First-principles data

Within r2SCAN ΔSCF on HSE06 geometries, an O atom (bonded to 2 Si at 1.62 to 1.66 Å with an angle of 137°; 3.0 Å from the defect's centre; 0.8 Å into the amorphous SiO2 from the Si0.75Ge0.25/SiO2 interface at the channel's lower face) at a Si dangling bond (backed by two Ge and one O) with added OH (charge 0; 0.4 Å into the amorphous SiO2 from the Si0.75Ge0.25/SiO2 interface at the channel's lower face) in a stack of HfO₂/SiO₂/strained-Si₀.₇₅Ge₀.₂₅(001) stack (Si in-plane lattice parameter) (remark: atoms' shifts narrowly missed their lab check; one small model of the interface; the alloy is an ordered stand-in) is found to have an O 1s binding energy shift with respect to the average peak position within the amorphous SiO₂ on top of the channel without the defect of -0.51 eV. Within PBEsol ΔSCF on r2SCAN+rVV10 geometries, an F atom (bonded to Hf of the surface; accepting an H bond from O) of reacted XeF2 (split into Xe (with no bond to the surface) and 2 × F (on Hf)) on hydroxylated monoclinic (1̄11) HfO₂ with surface densities of 2.3 × 10¹⁴ cm⁻² terminal OH, 2.3 × 10¹⁴ cm⁻² bridging OH and 2.3 × 10¹⁴ cm⁻² H₂O (coverage 0.76 per nm²) (remark: not checked against measurements; other products may be lower) is found to have an E_B(F 1s) − E_B(F 1s, F bonded to Xe in XeF₂ gas) of -2.95 eV.